ωB97M-V/SMD//B3LYP-D4 with no outer waters gives [CrOF$_4$(OH)]- in aqueous media (octahedrally coordinated, singlet spin state) an orbital energy of the HOMO of -11.750 eV, an energy of the lowest unoccupied molecular orbital (which may be diffuse) of -3.063 eV, an implicit solvation energy of -240.1 kJ/mol and a dipole moment (origin at the center of mass) of 4.64 D. ωB97M-V/SMD//B3LYP-D4 with no outer waters gives C$_6$H$_6$NO$_2$⁺ in aqueous solution (singlet, protonated at carboxyl O and ring N; ligand, in any protonation state: picolinate) an orbital energy of the HOMO of -10.840 eV, an energy of the lowest unoccupied molecular orbital (which may be diffuse) of -0.803 eV, an implicit solvation energy of -257.7 kJ/mol and a dipole moment (origin at the center of mass) of 5.08 D. ωB97M-V/SMD//B3LYP-D4 with no outer waters gives [CoF(OH)(H$_2$O)$_4$]⁺ in aqueous solution (octahedrally coordinated, singlet spin state) an orbital energy of the HOMO of -10.507 eV, an energy of the lowest unoccupied molecular orbital (which may be diffuse) of -0.244 eV, an implicit solvation energy of -343.4 kJ/mol and a dipole moment (origin at the center of mass) of 4.84 D. ωB97M-V/SMD//B3LYP-D4 with no outer waters predicts that the dication [Bi(C$_2$H$_5$NO$_2$)(OH)(H$_2$O)$_3$]²⁺ in water (distorted pentagonal pyramidal, singlet, ligand bound by 2 carboxyl O, protonated at amine N; ligand, in any protonation state: glycinate) has an orbital energy of the HOMO of -10.741 eV, an energy of the lowest unoccupied molecular orbital (which may be diffuse) of 0.558 eV, an implicit solvation energy of -868.0 kJ/mol and a dipole moment (origin at the center of mass) of 14.94 D. ωB97M-V/SMD//B3LYP-D4 with no outer waters predicts that aqueous-phase [MoF$_2$(OH)$_2$(H$_2$O)$_2$] (distorted octahedral, triplet) has an orbital energy of the HOMO of -8.467 eV, an energy of the lowest unoccupied molecular orbital (which may be diffuse) of 0.223 eV, an implicit solvation energy of -198.7 kJ/mol and a molecular electric dipole moment of 16.32 D. ωB97M-V/SMD//B3LYP-D4 with no outer waters predicts that [SbCl$_6$]- in aqueous media (octahedrally coordinated, singlet spin state) has an orbital energy of the HOMO of -10.610 eV, an energy of the lowest unoccupied molecular orbital (which may be diffuse) of -2.307 eV, an implicit solvation energy of -162.6 kJ/mol and a dipole moment (origin at the center of mass) of 0.01 D. ωB97M-V/SMD//B3LYP-D4 with no outer waters gives [Ge(C$_2$O$_4$)(OH)$_3$(H$_2$O)]- in aqueous media (distorted octahedral, singlet, ligand bound by 2 carboxyl O; ligand, in any protonation state: oxalate) an orbital energy of the HOMO of -10.225 eV, an energy of the lowest unoccupied molecular orbital (which may be diffuse) of 0.671 eV, an implicit solvation energy of -300.6 kJ/mol and a dipole moment (origin at the center of mass) of 11.79 D. ωB97M-V/SMD//B3LYP-D4 with no outer waters gives aqueous [Pt(OH)6]²⁻ (octahedral, singlet) an orbital energy of the HOMO of -9.100 eV, an energy of the lowest unoccupied molecular orbital (which may be diffuse) of 0.938 eV, an implicit solvation energy of -931.5 kJ/mol and a dipole moment (origin at the center of mass) of 0.03 D.